When Fe at the Co position in tetragonal MgLa2CoC (P4/mmm) (1 in 6) is calculated with r2SCAN, the density of states N(E) averaged over approximately E_F ± 0.4 eV is 0.626 states/eV per atom.